We ran r2SCAN+rVV10 on Tl6WO12 (space group R-3, #148) and found that its atomic volume is 13 Å3/atom.
When BaGa2Si2 (space group P-3m1) is calculated with HSE06 hybrid DFT, the computed electronic band gap is 0.0 eV.
We ran r2SCAN meta-GGA on Ta6CN2 (space group P312, #149) and found that its density of electronic states g(E) within roughly 0.2 eV on either side of the Fermi level is 0.283 states/eV per atom.
We ran Stillinger-Weber (force field) on Cd5S4Te (space group R3m) and found that its atomic volume is 26 Å3/atom.
When rhombohedral Ba2BiSbO6 (-2% biaxial strain in the (0001) plane) is calculated with PET-OMAD-S (machine-learned potential), the E_strain is 7.943 meV atom⁻¹ and the mean biaxial stress (tension positive) is -3.999 GPa.
When SrPtCuZn (space group R3m, #160) is calculated with DFT (PBEsol), the atomic volume is 21 Å3/atom.
We ran r2SCAN+D3(BJ) on In3Ga3SSe5 (space group Cm) and found that its computed Eg^dir is 1.149 eV.
When HfNbMo (space group Imma) is calculated with optB86b-vdW, the density of electronic states g(E) within roughly 0.2 eV on either side of the Fermi level is 1.014 states/eV per atom.
When CoBi2O6 (space group P-31m, #162) is calculated with DFT (PBEsol) (remark: doubtful: two programs disagree under PBEsol), the density of electronic states g(E) within roughly 0.2 eV on either side of the Fermi level is 0.548 states/eV per atom and the degree of spin polarisation around EF is -44.66 %.
We ran PET-MAD-S 1.6 (machine-learned potential) on MoWNb2S4Se4 (space group Pmm2) (remark: doubtful: it includes the strain energy of another functional's geometry) and found that its E_form is -1.0 eV per atom.
When CuMoO4-III (-4.5% biaxial strain in the (010) plane) is calculated with HSE06 hybrid DFT (remark: not the ground state), the maximum local spin moment is 0.767 μB, the E_strain is 29.56 meV atom⁻¹ and the mean biaxial stress (tension positive) is -9.734 GPa.
We ran DFT (PBEsol) on Lu3SeS2 (space group P-3m1, #164) and found that its lowest zone-center optical phonon frequency (negative if imaginary) is 83.42 1/cm, its basal-plane resistivity due to electron-phonon scattering at room temperature is 29.84 micro-ohm cm, its phonon-limited resistivity along the c axis at room temperature is 33.52 micro-ohm cm, its dimensionless electron–phonon coupling λel-ph is 0.682 and its mean free path of electrons at room temperature is 4.201 nm.